First-principles data

When H_O in a-GaZnO (Ga:Zn = 1:1) (mean over 4 sites in a 1 Ga + 2 Zn environment) is calculated with hybrid DFT (HSE06) (remark: a learned potential made the glass; not checked against measurements; the RPA puts such levels lower in energy; some of its traps are shallow in r2SCAN, and may ionise in a larger cell), the (-/+) level's depth below the conduction band minimum is -0.09 eV and the (+1/-1) charge transition level below the conduction band minimum, after any downhill hop in each charge state is -0.10 eV.

We ran HSE06 on r2SCAN geometries on a periodically ordered alloy containing 1 In_Si per 16 Si lattice sites in Si (space group Fd-3m, cubic) (cell formula Si15In, SG F-43m, charge 0, tensile axis [111], other σ_ij = 0) (remark: not checked against measurements; a rough estimate, from a coarse k-mesh; earlier instabilities weren't tested) and found that its tensile σ_ideal (estimated at r2SCAN ε_peak) is 19.5 GPa.

We ran r2SCAN + dilute-defect thermodynamics on a native Si interstitial in HfSi (space group Pnma, orthorhombic) (remark: not checked against measurements) and found that its E_f,eff (low T, stoichiometric composition) is 4.93 eV.

When SiI3 adsorbed on the Mo (321) facet is calculated with rev-vdW-DF2 (remark: some starts fell apart, so it may be short-lived), the minimum bond length from adsorbed-species iodine to surface molybdenum is 2.82 angstrom and the largest I-Si bond length inside the adsorbate is 2.86 angstrom.

When the reaction MoO2Cl2 → MoO2Cl* + Cl* at a full inhibitor layer of acetic acid (bound by AcOH → C2H3O2* + ½ H2; 6.7 per nm²) on clean Cu(111) (1.48 nm² supercell) is calculated with rev-vdW-DF2//r2SCAN+rVV10 (remark: not checked against measurements; from a constrained structure, not a true saddle; the inhibitors move aside, over an unknown barrier; the top may be a constrained point on the way into the layer), the saddle-point energy relative to the isolated reactants is 0.23 eV and the ΔE‡ shift of the TS level by the inhibitor (inhibited − uninhibited, best site on each) is 0.99 eV.

We ran r2SCAN+rVV10 with HSE06 band edges on interstitial Cr in α-SnO (space group P4/nmm) (with the pure elements as reservoirs) (remark: an unsure finite-size correction; a lower state may be missing; not checked against measurements) and found that its defect formation enthalpy with the Fermi energy at midgap is 1.54 eV and its most stable charge state with the Fermi level at midgap is 1 e.

When thermal ALD of Mo3Si on Si-terminated Mo3Si(110) from MoOCl4, then SiH2Cl2 (doses: 10 Pa for 2 s then 100 Pa for 10 s, with 5 s purges) is calculated with a mean-field microkinetic model on optB88-vdW//rev-vdW-DF2 (worse than guessing on published processes) (remark: this model missed its lab check; some by-products' volatility is assumed; saturation is unsure, as dense layers rebuild the surface; self-limited growth, off the film's composition; the amount may depend on the film's assumed reach), the net Mo gain per ALD cycle at a substrate temperature of 300 °C is 1.1 atoms/nm², the net Si gain per ALD cycle at a substrate temperature of 300 °C is 2.2 atoms/nm², the net Mo gain per ALD cycle at a substrate temperature of 400 °C is 1.6 atoms/nm² and the net Si gain per ALD cycle at a substrate temperature of 400 °C is 3.2 atoms/nm².

When a Hf atom (in C12H14Hf; bonded to 10 C, and to O of the surface) of the adsorbed product of the step O-Hf(MeCp)2(OMe)* + H → O-Hf(MeCp)2* + MeOH (earlier: Hf(MeCp)2Me(OMe) binds at O-H and loses Me as CH4) on α-cristobalite SiO2(101) surface with 4.9 single silanol groups per nm² (at a coverage of 0.61/nm²) is calculated with HSE06 ΔSCF on r2SCAN+rVV10 geometries (remark: its lab check passed, but had no case like this; its calibration, in a metal, may not carry over; the product may have lower forms; about the mean of a spin-split line; less sure for a transition metal in a compound), the Hf 4f7/2 core-electron binding energy (CEBE) from the adsorbate-free substrate's vacuum level on a scale anchored to one measured line is 20.57 eV.

We ran PBEsol + non-self-consistent spin-orbit coupling on rescaled r2SCAN geometries on a freestanding 1.77-nm-thick (111)-oriented thin film of RuSi (space group Pm-3m, cubic) (21 atomic planes, both outermost planes Si, [10-1] transport at 300 K) (remark: not checked against measurements) and found that its width-normalized ballistic conductance at ΔE_F = -0.2 eV is 10.8 G₀/nm, its width-normalized ballistic conductance at ΔE_F = -0.1 eV is 10.1 G₀/nm, its width-normalized ballistic conductance at ΔE_F = +0.1 eV is 9.37 G₀/nm and its width-normalized ballistic conductance at ΔE_F = +0.2 eV is 8.15 G₀/nm.

When an In atom (with a share of the trapped electrons; neighbours O at 2.14, 2.17, 2.23 and 2.61 Å; nearest metal Zn at 2.66 Å; 2.4 Å from the defect) at interstitial H (charge -1; as a hydroxyl; nearest metals Ga at 2.3 Å, In at 2.4 Å, Ga at 2.6 Å, Zn at 2.6 Å and In at 2.6 Å) in amorphous In-Ga-Zn oxide (In:Ga:Zn = 1:2:1) is calculated with LAK on r2SCAN geometries (remark: such values missed their lab check, which had only other elements; a learned potential made the glass; metals trap two of the electrons, and in HSE06 such forms are almost never as stable as charge +1; includes a lasting rearrangement of the glass), the C_Q(¹¹⁵In) is -381 MHz and the asymmetry parameter η of the electric field gradient tensor is 0.35.

When a surface Si atom (bonded to 4 Ni and Si, and to C of the adsorbate; 0.1 Å above the adsorbate-free surface's top heavy atom; one of 2 alike) beside intact adsorbed thiophene on clean (010)-oriented NiSi surface (Pnma convention, b shorter than a and c) (at a coverage of 0.89/nm²) is calculated with PBEsol ΔSCF on r2SCAN+rVV10 geometries (remark: its lab check passed, but had no case like this; the thin slab distorts; the surface is metastable, as it has a lower form), the BE(Si 2p3/2) relative to the Fermi edge with single-line experimental calibration is 99.55 eV and the Si 2p3/2 binding energy shift relative to the substrate peak is -0.22 eV.

We ran PBE0-D3(BJ) on r2SCAN+rVV10 geometries on the reaction Si-C + H2O → Si-OH + H-C of one molecule with one Si-C bond in amorphous SiOCN containing 11 atomic percent hydrogen (modeled as Si40O40N18C10H14) (at one 1.98 Å bond picked for a low transition state and for a low product, with the attacked Si bonded to 2 O, 1 N and 1 C, and the leaving C to 2 H and 2 Si at angles of 97°, 109° and 140° to the bond) (remark: the glass is a bond-switching model) and found that its calculated band gap at Γ of the host cell before the molecule is added is 6.46 eV, its calculated band gap E_g of the simulation cell (Γ point, pre-reactive complex) is 6.51 eV, its calculated zone-center band gap of the transition-state supercell is 5.94 eV and its calculated E_g (supercell, Γ, product state) is 6.56 eV.

When an isolated pair of neutral Ti and Ta atoms (lowest electronic state found, relative to the separate atoms) is calculated with scalar-relativistic ωB97M-V (remark: not checked against measurements; lacks spin-orbit coupling, which matters here), the interatomic potential at 1 Å is 128.7 eV, the interatomic potential at 1.1 Å is 78.57 eV, the interatomic potential at 1.2 Å is 47.30 eV, the interatomic potential at 1.3 Å is 27.79 eV, the interatomic potential at 1.4 Å is 15.67 eV and the interatomic potential at 1.5 Å is 8.251 eV.

When the (201) face of CoSi (space group P2_13, cubic) (outer planes as cut: Si/Si/Si/Co at depths of 0.0/0.4/0.6/0.8 Å) is calculated with r2SCAN+rVV10//rev-vdW-DF2 (remark: not checked against measurements), the specific surface energy (at mid-range chemical potentials) is 2.4 J m⁻².

We ran PBEsol + dilute-defect thermodynamics on CaSi2 (space group R-3m, rhombohedral) (Si-rich by 0.2 at.%) (remark: the same calculation in r2SCAN missed its lab check on diffusion in compounds; a lower path may exist) and found that its Q_eff (Ca vacancy, ∥ c, 300 °C), formation plus migration is 5.39 eV, its Q_eff (Si vacancy, ∥ c, 300 °C), formation plus migration is 5.83 eV, its Q_2V,eff (∥ c, 300 °C), E_f,2V + E_m,2V is 4.93 eV and its effective diffusion activation energy, interstitial Ca, c direction, 300 °C, including formation and migration contributions is 7.31 eV.

When P on Si's site in HfSiO4 (space group I41/amd) (net spin 1 μB at charge -4 and 0 μB at charge -5) is calculated with DFT (r2SCAN) (remark: it has rearranged away from the named sites; one charge is never the lowest (negative U); an unsure charge correction; such energies were too low in their lab check), the vertical excitation energy from the defect level to the CBM, initial charge state -5 is 2.14 eV and the classical (Franck-Condon) emission energy for radiative hole capture at charge -5 is 3.85 eV.

When sudburyite (PdSb) (DFT-r2SCAN optimised crystal structure) is calculated with DFT (r2SCAN), the (ρ₀λ)_a, constant mean free path is 10.3 ×10⁻¹⁶ Ω m², the (ρ₀λ)_c, constant mean free path is 10.3 ×10⁻¹⁶ Ω m² and the product of bulk resistivity and electron mean free path ρ_0λ (constant λ, conductivity averaged over directions) is 10.3 ×10⁻¹⁶ Ω m².

When a B-on-Ga substitution in β-Ga2O3 (space group C2/m, monoclinic) (at the 4i position with 4 O nearest neighbours, average bond length 1.85 Å, under the growth conditions giving the lowest formation energy, Δμ(B) = -1.44 eV, Δμ(Ga) = -0.17 eV vs. the elemental references) is calculated with r2SCAN with HSE06 band edges (remark: not checked against measurements), the E_f(q = +2, E_F = E_VBM) is 0.06 eV, the E_f(q = 0, E_F = E_VBM) is 1.05 eV and the defect formation enthalpy with the Fermi energy at midgap is 1.05 eV.

When brittle cleavage along a (0001) sheet of Y solutes occupying Co lattice sites in Co (space group P6_3/mmc, hexagonal) (Y coverage 4.78 atoms nm⁻² or 1 per 4 primitive 1×1 cells, no net cell charge, cleavage through a 1.98 Å interlayer gap) is calculated with DFT (PBEsol), the decohesion stress at 2.2 Å opening without atomic relaxation is 5.92 GPa.

When CaNi2Si2 (space group I4/mmm, tetragonal) (DFT-r2SCAN optimised crystal structure) is calculated with r2SCAN + Boltzmann transport with a constant mean free path (remark: this method missed its lab check; the bands' parts of the mean Hall coefficient nearly cancel, so unequal scattering could change even its sign), the ordinary low-field Hall coefficient R_H for B ∥ a at 295 K (negative for electrons) is 0.223 ×10⁻¹⁰ m³/C, the R_H (ordinary, B → 0, B ∥ c, T = 295 K, negative if electron-like) is 0.935 ×10⁻¹⁰ m³/C and the ordinary Hall effect (OHE) coefficient averaged over orientations at 295 K (weak field, negative for electrons) is 0.461 ×10⁻¹⁰ m³/C.

We ran hybrid DFT (HSE06) on a near-interface V_N in a pseudomorphic Al0.25Ga0.75N/GaN(0001) heterostructure (in GaN, 3.6 Å from interface 2 (GaN (000-1), N face, against Al0.25Ga0.75N), 4 Ga neighbours) (remark: one site in one model; this method missed its lab check) and found that its vertical transition level relative to the valence band maximum of GaN, q = +1 → 0 is 3.69 eV, its E_relax after vertical transition (+1 → 0) is 0.61 eV, its vertical transition level relative to the valence band maximum of GaN, q = 0 → +1 is 2.25 eV, its E_relax after vertical transition (0 → +1) is 0.82 eV and its total mass-weighted displacement, +1/0 is 3.2 amu^½ Å.

When a Cl atom (bonded to Ta) of intact adsorbed TaCl5 on non-crystalline Al2O3 carrying 7.2 OH per nm² of surface (at a coverage of 0.90/nm²) is calculated with PBEsol ΔSCF on r2SCAN+rVV10 geometries (remark: its lab check passed, but had no case like this; one small patch, and a learned potential made the glass; the surface is metastable, as it has a lower form; a bond of the surface opens), the Cl 2p3/2 core-electron binding energy (CEBE) from the adsorbate-free substrate's vacuum level on a scale anchored to one measured line is 202.75 eV.

We ran hybrid DFT (HSE06) on a Zn-on-Cd substitution in zinc-blende CdS and found that its sole stable charge state is 0.00 e.

We ran HSE06 (relaxed in HSE06) + transition-state theory with r2SCAN prefactors on V_O in a-In-Ga-Zn-O (In:Ga:Zn = 2:3:1) (174-atom supercell, sample 8) (remark: a learned potential made the glass; not checked against measurements; the highest saddle's energy is only estimated; corrected for the glass's own relaxation) and found that its common logarithm of the defect's diffusion coefficient in cm² s⁻¹, charge state +2, 100 °C is -17.7, its common logarithm of the defect's diffusion coefficient in cm² s⁻¹, charge state +2, 200 °C is -14.3, its common logarithm of the defect's diffusion coefficient in cm² s⁻¹, charge state +2, 300 °C is -12.1 and its common logarithm of the defect's diffusion coefficient in cm² s⁻¹, charge state +2, 400 °C is -10.5.

We ran a collision-limit estimate on PBE0-D3(BJ) on the gas-phase reaction Ru(C2Me2)(CO)4 → Ru(C2Me2)(CO)3 + CO (C2Me2: 2-butyne) (remark: not checked against measurements) and found that its upper limit of log10 k∞ (k∞ in s⁻¹) at 200 °C is 8.1, its upper limit of log10 k∞ (k∞ in s⁻¹) at 300 °C is 9.8 and its upper limit of log10 k∞ (k∞ in s⁻¹) at 400 °C is 11.0.

We ran r2SCAN+rVV10 on the reaction Si-H + NH3 → Si-NH2 + H2 of one molecule with one Si-H bond in Si46N32C26H28 model of a-SiCN:H at 21 at% H (at one 1.48 Å bond picked as typical, with the attacked Si bonded to 1 H, 1 N and 2 C, and the leaving H to 1 Si, with the molecule beside it, before it reacts) (remark: the glass is a bond-switching model) and found that its Bader charge on the attacked Si atom is 2.78 e, its Bader effective charge of the departing H atom is -0.67 e, its partial charge (Bader) on the molecule's N is -1.21 e and its Bader effective charge of the H atom that undergoes transfer is 0.40 e.

We ran PBE0-D3(BJ) on gaseous B(NMe2)(OH)2 and found that its interatomic distance between the central boron atom and the nitrogen atom of the ligand is 1.414 angstrom, its interatomic distance between the central boron atom and the oxygen atom of the ligand is 1.376 angstrom, its IAO charge on the central B is 0.61 e and its net atomic charge of the central boron atom by Bader partitioning is 2.34 e.

We ran HISS on a B-on-Ga substitution next to a Ga vacancy in hexagonal GaN (overall spin moment 3 μB when the defect charge is 0, 2 μB when it is -1, metastable arrangement when it is -1) (remark: the spin is unsure; such values missed their lab check) and found that its E_rel (q = 0, from the q = -1 geometry) is 0.69 eV, its Huang–Rhys factor S for relaxation in charge state 0 from the geometry of charge state -1 is 16, its effective phonon energy ħΩ in charge state 0, along the 0/-1 configuration coordinate is 37 meV, its E_rel (q = -1, from the q = 0 geometry) is 0.72 eV, its Huang–Rhys factor S for relaxation in charge state -1 from the geometry of charge state 0 is 16 and its effective phonon energy ħΩ in charge state -1, along the 0/-1 configuration coordinate is 40 meV.

We ran ωB97M(2)//PBE0-D3(BJ) on the gas-phase reaction InH2(OSiMe3) → InH2 + OSiMe3 (remark: not checked against measurements) and found that its bond-breaking enthalpy at 298 K is 410.9 kJ/mol.

When the reaction [C3H4F3S]* + MoO2Cl2 → Cl* + [C3H4F3S]MoO2Cl at a full inhibitor layer of CF3C2H4SH (bound by CF3C2H4SH + NH2* → C3H4SF3* + NH3; 3.4 per nm²) on amorphous Si3N4 with 4.3×10¹⁴ cm⁻² NH2 and 4.3×10¹⁴ cm⁻² NH (1.16 nm² surface unit cell, gas-phase pressure of 10 Pa) is calculated with transition-state theory on ωB97M-V//r2SCAN+rVV10 (remark: not checked against measurements; from a constrained structure, not a true saddle; its edge-sharing tetrahedra may be unusually reactive; one patch of a glass that a learned potential made; the slab has a lower form; the true top may be higher; with estimated vibrations), the k_B T² d ln k/dT for the reaction from the adsorbed state at 400 °C is 0.34 eV, the log10[k(400 °C)/s⁻¹] for the adsorbed precursor state reacting is 9.8, the log k_b (base 10, backward reaction, s⁻¹) at 400 °C is 10.0 and the log10 of the reaction probability at 400 °C is -3.5.

We ran r2SCAN molecular dynamics on the recoil ejection of Cl from the surface of initially bare Ru(0001), then modified (added Cl: 4.0 per nm²) (kick along the outward normal to the Cl atom, which has 3 Cl-Ru bonds to the surface and is outermost, 0.76 nm² cell at 0 K, one trajectory after a recoil of 4.087 eV) and found that its m(Cl) within the atomic spheres at t = 12.94 fs is 0.00 μB, its m(Cl) within the atomic spheres at t = 24.23 fs is 0.00 μB, its m(Cl) within the atomic spheres at t = 40.61 fs is 0.00 μB, its m(Cl) within the atomic spheres at t = 61.39 fs is 0.00 μB and its m(Cl) within the atomic spheres at t = 82.69 fs is 0.34 μB.

When the reaction CH2CHCH2* → CH2CHCH* + H* on Rh(111) is calculated with harmonic transition-state theory on rev-vdW-DF2 (remark: this method missed its lab check on barriers), the 200 °C forward rate constant, log10(k/s⁻¹) is 8.2, the 300 °C forward rate constant, log10(k/s⁻¹) is 9.0, the 400 °C forward rate constant, log10(k/s⁻¹) is 9.5 and the base-10 logarithm of the per-site reverse rate constant in s⁻¹ at 300 °C and unit coverages is 8.8.